1. Zn2HgMg3Te6 in P3m1, trigonal, Ag_Hg, 1 in 4: DFT-r2SCAN substitution energy 0.55 eV
2. tribarium silicate in I4/mcm, tetragonal, Sr_Ba (8-fold site), 1 in 12: DFT (LDA) (remark: doubtful: it includes the strain energy of another functional's geometry) substitution energy -0.19 eV
3. Rb2HfF6 in P-3m1, Na substituting for Rb, 1 in 6: MACE-MPA-0 (machine-learned potential) substitution energy 0.73 eV
4. Ag2CdSnS4 in I-42m, Bi substituting for S, 1 in 16: DFT (LDA) (remark: doubtful: it includes the strain energy of another functional's geometry) substitution energy 1.79 eV